DFT results

With ωB97X-D3(BJ), we obtain for the transition state for the gas-phase protolysis reaction TiCl4 + N2H4 → Ti(NH2NH)Cl3 + HCl (on the S = 0 spin surface) a r(Ti–Cl) for the bond being broken of 3.78 angstrom, a Mayer bond order of the breaking Ti–Cl bond of 0.06, a r(H–N) for the bond being broken of 1.13 angstrom, a Mayer bond order of the breaking H–N bond of 0.65, a forming Ti–N bond length of 2.02 angstrom and a MBO of the forming Ti–N bond of 1.27.

Calculations on gaseous TiCl(OH)2⁻ (triplet, anion of: chlorodihydroxotitanium) with ωB97X-D3(BJ) (remark: a ground state's spin is unsure) yield a R_Ti–Cl of 2.410 angstrom, a shortest Ti–O bond length (central atom to ligand) of 1.902 angstrom, a longest Ti–O distance from the central atom to a ligand of 1.922 angstrom, a smallest ∠(Cl–Ti–O) of 112 degrees, a maximum Cl-Ti-O angle of 120 degrees and an oxygen–titanium–oxygen angle of 128 degrees.

Calculations on the gas-phase ligand-exchange TS for TiCl4 + Al(C2H5)3 → Ti(C2H5)Cl3 + Al(C2H5)2Cl (spin multiplicity 1, reaction step 1/2) with ωB97X-D3(BJ) yield a length of the Ti–Cl bond that is cleaved in the reaction of 2.22 angstrom, a Ti–Cl Mayer BO (bond cleaved in the reaction) of 0.99, a length of the Al–C bond that is cleaved in the reaction of 1.98 angstrom, an Al–C Mayer BO (bond cleaved in the reaction) of 0.97, a Ti-C internuclear distance for the bond formed in going from reactants to products of 3.23 angstrom and a titanium-carbon bond order from Mayer analysis for the bond that the reaction forms of 0.08.

Calculations on gaseous TiCl2I⁻ (triplet, anion of: dichloroiodotitanium) with ωB97X-D3(BJ) yield a Ti(center)–Cl(ligand) distance of 2.323 angstrom, a R_Ti–I of 2.702 angstrom, a chlorine–titanium–chlorine angle of 125 degrees, a smallest ∠(Cl–Ti–I) of 113 degrees and a maximum Cl-Ti-I angle of 122 degrees.

With ωB97X-D3(BJ), we obtain for the pre-reactive complex of the abstraction TiCl4 + SiH3 → TiCl3 + SiH3Cl in the gas phase (2S+1 = 2) a length of the Ti–Cl bond that is cleaved in the reaction of 2.16 angstrom, a Ti–Cl Mayer BO (bond cleaved in the reaction) of 1.17, a Si-Cl internuclear distance for the bond formed in going from reactants to products of 3.56 angstrom and a silicon-chlorine bond order from Mayer analysis for the bond that the reaction forms of 0.00.

With ωB97X-D3(BJ), we obtain for the product complex (PC) for the abstraction TiCl4(g) + H(g) → TiCl3(g) + HCl(g) (2S+1 = 2) a length of the Ti–Cl bond that is cleaved in the reaction of 2.52 angstrom, a Ti–Cl Mayer BO (bond cleaved in the reaction) of 0.43, a H-Cl internuclear distance for the bond formed in going from reactants to products of 1.30 angstrom and a hydrogen-chlorine bond order from Mayer analysis for the bond that the reaction forms of 0.90.

Calculations on the gas-phase protolysis Ti(N(CH3)2)3Cp + HCl → Ti(N(CH3)2)2CpCl + HN(CH3)2 with ωB97X-D3(BJ) yield a Ti-Cl distance (new bond, first product) of 2.29 angstrom, a Ti–Cl Mayer bond order in the first product (new bond) of 1.06, a Hirshfeld partial charge on the Ti atom of the first product of 0.39 e, a r_H–N (new bond in product 2) of 1.01 angstrom and a BO_Mayer(H–N) of the new bond in product 2 of 0.98.

With ωB97X-D3(BJ), we obtain for gaseous TiCl3(OSiMe3) (name: trichloro(trimethylsiloxo)titanium) a Ti(center)–Cl(ligand) distance of 2.188 angstrom, a R_Ti–O of 1.722 angstrom, a smallest Cl–Ti–Cl bond angle of 109 degrees, a largest chlorine–titanium–chlorine bond angle of 111 degrees, a smallest ∠(Cl–Ti–O) of 107 degrees and a maximum Cl-Ti-O angle of 110 degrees.

Calculations on the product complex of the gas-phase ligand exchange TiCl4 + AlH3 → TiHCl3 + AlH2Cl (singlet) with ωB97X-D3(BJ) yield a length of the Ti–Cl bond that is cleaved in the reaction of 4.07 angstrom, a Ti–Cl Mayer BO (bond cleaved in the reaction) of 0.02, a length of the Al–H bond that is cleaved in the reaction of 3.35 angstrom, an Al–H Mayer BO (bond cleaved in the reaction) of 0.00, a Ti-H internuclear distance for the bond formed in going from reactants to products of 1.64 angstrom and a titanium-hydrogen bond order from Mayer analysis for the bond that the reaction forms of 0.93.

With PBE0-D3(BJ), we obtain for gaseous TiCl3(OPh) a Ti-Cl internuclear separation (center-ligand) of 2.184 angstrom, a Ti-O internuclear separation (center-ligand) of 1.736 angstrom, an intrinsic atomic orbital charge on the central Ti of 1.27 e and an atoms-in-molecules (AIM) charge of the central Ti atom of 2.14 e.

Calculations on the gas-phase TiCl4 + SiCl3 → TiCl3 + SiCl4 abstraction transition state (doublet-state reaction) with ωB97X-D3(BJ) yield a r(Ti–Cl) for the bond being broken of 2.27 angstrom, a Mayer bond order of the breaking Ti–Cl bond of 0.87, a forming Si–Cl bond length of 2.53 angstrom and a MBO of the forming Si–Cl bond of 0.42.

Calculations on the formation of Ti(N(CH3)2)Cl3 and Al(N(CH3)2)2Cl from TiCl4 and Al(N(CH3)2)3 via gas-phase ligand exchange with ωB97X-D3(BJ) yield a reacting Ti-Cl bond length in reactant 1 of 2.16 angstrom, a first-reactant Mayer bond order for the Ti–Cl bond that undergoes reaction of 1.20, a Hirshfeld stockholder charge of the first reactant's titanium atom of 0.42 e, a reacting Al-N bond distance in reactant 2 of 1.78 angstrom, a Mayer bond order of the reacting Al-N bond in the second reactant of 1.11 and a net atomic charge of Al in the second reactant from Hirshfeld analysis of 0.58 e.